First-principles data

Calculations on Ba4MgZn3Ge4 (#44) with r2SCAN+D3(BJ)-ATM (remark: doubtful: it includes the strain energy of another functional's geometry) yield a formation energy referenced to the P63/mmc phases of BaZnGe and BaMgGe of 12.99 meV/atom.